First-principles data

NiAs (nickel arsenide) (space group F-43m) was studied in DFT (PBEsol), where its ΔE<sub>f</sub> equals 0.1 eV atom⁻¹. Experiment gives NiAs (P63/mmc) a formation enthalpy of -73.291 kJ/mol, or -0.37981 eV/atom (single crystal, 298.15 K).
Within DFT-LDA, IrPt<sub>3</sub>Si<sub>4</sub> (iridium platinum silicide) (space group Pm) is found to have a ΔE<sub>f</sub> of -0.8 eV atom⁻¹.
Within PET-OMAD-S (machine-learned potential), In<sub>2</sub>AlPSb<sub>2</sub> (space group Cm) is found to have a ΔE<sub>f</sub> of -0.1 eV atom⁻¹.
Within MACE-MPA-0 (machine-learned potential), NaYZr<sub>2</sub>O<sub>6</sub> (sodium yttrium zirconium oxide) (space group Fm-3m) is found to have a ΔE<sub>f</sub> of -3.0 eV atom⁻¹.
Within DFT (PBEsol), Pt<sub>3</sub>Cd<sub>3</sub>Pb<sub>2</sub> intermetallic (space group Pmm2) is found to have a ΔE<sub>f</sub> of -0.1 eV atom⁻¹.
Within DFT-LDA, Ta<sub>2</sub>NbC<sub>3</sub> (tantalum niobium carbide) (space group C2/m) (remark: doubtful: it includes the strain energy of another functional's geometry) is found to have a ΔE<sub>f</sub> of -0.7 eV atom⁻¹.
IrCo<sub>3</sub>Si<sub>4</sub> (iridium cobalt silicide) (space group R3) was studied in r2SCAN meta-GGA, where its ΔE<sub>f</sub> equals -0.5 eV atom⁻¹.
Within DFT (PBE), SiGeO4 (space group Pnc2) is found to have a ΔE<sub>f</sub> of -2.0 eV atom⁻¹.
Within MACE-MPA-0 (machine-learned potential), Ag<sub>2</sub>CdTiO<sub>4</sub> (silver cadmium titanium oxide) (space group P-3m1) is found to have a ΔE<sub>f</sub> of -1.3 eV atom⁻¹.
Hf<sub>3</sub>Mo<sub>3</sub>CN<sub>5</sub> (space group P2/m) was studied in DFT (PBEsol), where its ΔE<sub>f</sub> equals -1.1 eV atom⁻¹.
RuS2 (space group Pnnm) was studied in MACE-MPA-0 (machine-learned potential), where its ΔE<sub>f</sub> equals -0.5 eV atom⁻¹. When RuS2 (cubic, Pa-3) is measured, the formation enthalpy is -205.9 kJ/mol (298 K).
Within DFT (PBEsol), Pb<sub>3</sub>HfZr<sub>2</sub>O<sub>9</sub> (lead hafnium zirconium oxide) (space group Cmmm) is found to have a ΔE<sub>f</sub> of -2.6 eV atom⁻¹.